{"compound": "NaAgF6", "space_group": "R-3", "system": "under uniaxial strain of -1% in the [1-100] direction", "method": "r2SCAN", "computed band gap [eV]": 2.06}
{"compound": "Y3Fe2Zn", "space_group": "P4/mmm", "method": "LDA", "computed band gap [eV]": 0.00}